{"compound": "beryllium zinc oxide Be5ZnO6", "space_group": "No. 8", "system": "+1% biaxial strain in the (001) plane", "method": "DFT-PBE", "largest Be–ligand distance in the first coordination shell [Å]": 1.750, "strain perpendicular to the (001) plane [%]": -0.510}
{"compound": "BeZnO2", "space_group": "Pmn21", "system": "-2% biaxial strain in the (001) plane", "method": "DFT-PBE", "largest Be–ligand distance in the first coordination shell [Å]": 1.730, "strain perpendicular to the (001) plane [%]": 1.667}
{"compound": "alpha-beryllium chloride", "method": "r²SCAN+D3(BJ)", "largest Be–ligand distance in the first coordination shell [Å]": 2.025}
{"compound": "ordered BeZn0.5Cd0.5O2", "space_group": "No. 6", "system": "-1.5% uniaxial strain along [100]", "method": "DFT-PBEsol", "largest Be–ligand distance in the first coordination shell [Å]": 1.753, "mean ε_trans [%]": 0.391}
{"compound": "BeHg2Zn", "space_group": "P21", "system": "-1.5% uniaxial strain along [001]", "method": "DFT-PBEsol", "largest Be–ligand distance in the first coordination shell [Å]": 2.569, "mean ε_trans [%]": 0.354}